r2SCAN+U gives Sr2FeTeO6 (space group No. 2) a nearest-neighbour bond length d(Te–O) of 1.92 Å, a nearest-neighbour bond length d(Fe–O) of 2.03 Å and a nearest-neighbour bond length d(Sr–O) of 2.52 Å.
r2SCAN+rVV10 gives MnPt3O8 (space group No. 166) a nearest-neighbour bond length d(Mn–O) of 1.93 Å and a nearest-neighbour bond length d(Pt–O) of 2.01 Å.
r2SCAN+U predicts that Sr3FeTiO7 (space group No. 107) has a nearest-neighbour bond length d(Fe–O) of 1.92 Å, a nearest-neighbour bond length d(Ti–O) of 1.95 Å and a nearest-neighbour bond length d(Sr–O) of 2.47 Å.
r²SCAN gives Ag4SeS (space group No. 99) a nearest-neighbour bond length d(Ag–S) of 2.45 Å and a nearest-neighbour bond length d(Ag–Se) of 2.55 Å.
r2SCAN+U gives Na2UBr6 (space group No. 164) a nearest-neighbour bond length d(U–Br) of 2.79 Å and a nearest-neighbour bond length d(Na–Br) of 2.95 Å.
r²SCAN gives Ca2Cu3O5 (space group No. 65) a nearest-neighbour bond length d(Cu–O) of 1.90 Å and a nearest-neighbour bond length d(Ca–O) of 2.48 Å.
r2SCAN+U gives Mn3O4 (space group I41/amd) a nearest-neighbour bond length d(Mn–O) of 1.94 Å.
r²SCAN predicts that MgAlCrS4 (space group No. 74) has a nearest-neighbour bond length d(Al–S) of 2.42 Å, a nearest-neighbour bond length d(Mg–S) of 2.42 Å and a nearest-neighbour bond length d(Cr–S) of 2.43 Å.